| formula | symmetry | theory | remark | result |
|---|---|---|---|---|
| Li3Ce3TiS8 | R-3m | r2SCAN meta-GGA | - | Ce magnetic moment 0.95 μ_B; Ti magnetic moment 0.09 μ_B |
| Ba$_6$SrCa$_8$ | R-3 | r2SCAN meta-GGA | metallic, and in good metals electrons carry most of the heat | Pugh ratio (K/G) 2.45; longitudinal speed of sound 2.64 km/s; shear sound velocity 1.36 km/s; average sound speed v$_{avg}$ 1.52 km/s; Debye temperature θ$_D$ 121 K; lower limit of lattice thermal conductivity 0.21 W/(m K) |
| FeRh$_2$Pt$_5$ | Fmmm | r2SCAN meta-GGA | - | avg. Bader charge (Fe) 0.97 e; avg. Bader charge (Rh) 0.17 e; avg. Bader charge (Pt) -0.26 e |
| Na3Li2AlF9 | P-3m1 | r2SCAN meta-GGA | - | net magnetic moment μ 0.07 μ_B/atom |